Simulation summary

When SrZrF6 (Fm-3m) is calculated with HSE06, the calculated band gap is 9.34 eV.